We ran ωB97M-V//r2SCAN+rVV10 on the reaction O-Ge(OMe)3* + Sb(SiMe3)3 → O-Ge(OMe)2(Sb(SiMe3)2)* + SiMe3(OMe) (ligand swap with a co-reactant; following O-H* + Ge(OMe)4 → O-Ge(OMe)3* + MeOH; the grafted Ge is bonded to one O of the surface) on hydroxylated α-cristobalite SiO2(101) with 4.9 single silanols per nm² (cell cross-section 1.63 nm² parallel to the surface) (remark: not checked against measurements) and found that its activation barrier (from the adsorbed state) is 0.86 eV, its transition-state energy (relative to the separated reactants) is 0.03 eV, its reverse barrier (from the adsorbed products) is 1.90 eV and its overall barrier (largest rise from any state to a later one, desorption included) is 0.86 eV. We ran r2SCAN+rVV10 on the reaction I* + H* → HI(g) (recombinative desorption) at an adatom and the nearest rest atom (Ge-I and Ge-H) on otherwise clean adatom-reconstructed Si(111)-2×2 surface (cell cross-section 1.54 nm² parallel to the surface) (remark: this method missed its lab check on barriers; no saddle was found) and found that its activation barrier is 1.94 eV. We ran ωB97M-V//r2SCAN+rVV10 on the reaction Ge-H* + ZrCp(NMe2)3 → Ge-NMe2* + ZrH(C5H5)(NMe2)2 (ligand's swap with surface hydrogen) on Ge(100) (2×1) surface with two H per dimer, one on each dimer atom (cell cross-section 1.28 nm² parallel to the surface) (remark: not checked against measurements; a lower path may exist) and found that its activation barrier (largest rise from a minimum to a saddle) is 1.10 eV, its transition-state energy (relative to the separated reactants) is 0.32 eV, its reverse barrier (largest rise from a minimum to a saddle) is 0.35 eV and its overall barrier (largest rise from any state to a later one, desorption included) is 1.43 eV. When the reaction O-H* + O-Ta(NMe2)4* → (O)2Ta(NMe2)3* + HNMe2 (later ligand exchange; following O-H* + Ta(NMe2)5 → O-Ta(NMe2)4* + HNMe2; the grafted Ta is bonded to one O of the surface) on Si(100)-2×1 slab with one OH on every dimer atom on one side of the row and one H on every dimer atom on the other (calculated in a cell of 1.18 square nanometers) is calculated with r2SCAN+rVV10 (remark: this method missed its lab check on barriers; may be largely strain), the activation barrier is 0.40 eV, the reverse barrier (from the adsorbed products) is 0.92 eV and the overall barrier (largest rise from any state to a later one, desorption included) is 0.56 eV. When the ligand transfer F* + SiCl(CH3)3 → Cl* + SiF(CH3)3, which hands Cl to a top Si atom (originally bonded to 3 N and 1 F) on β-Si3N4(0001) surface terminated with 6.0 F and 6.0 NH per nm² (simulation cell with a 1.50 nm² cross-section parallel to the surface) is calculated with ωB97M-V//r2SCAN+rVV10 (remark: r2SCAN+rVV10 missed its lab check on barriers), the activation barrier (from the adsorbed state) is 2.40 eV, the transition-state energy (relative to the separated reactants) is 1.91 eV, the reverse barrier (from the adsorbed products) is 2.30 eV and the overall barrier (largest rise from any state to a later one, desorption included) is 2.40 eV.